{"compound": "LaRuZn4", "space_group": "F-43m", "method": "OFR2", "average DOS within approximately ±0.2 eV of the Fermi level [states/eV per atom]": 0.610}
{"compound": "SrCa3Cu4 intermetallic", "space_group": "P3m1", "system": "-1% uniaxial deformation along [1-100]", "method": "PBEsol", "average DOS within approximately ±0.2 eV of the Fermi level [states/eV per atom]": 0.547, "strain-induced change in total energy [meV atom⁻¹]": 0.494, "tension-positive uniaxial stress [GPa]": -0.576}